First-principles data

Calculations on intermetallic MnCoNi6 (R-3m) with MEAM (force field) yield an elastic tensor component C11 of 292.5 GPa, an elastic tensor component C12 of 165.9 GPa, an elastic tensor component C13 of 93.51 GPa, an elastic tensor component C33 of 363.6 GPa and an elastic tensor component C44 of 13.34 GPa.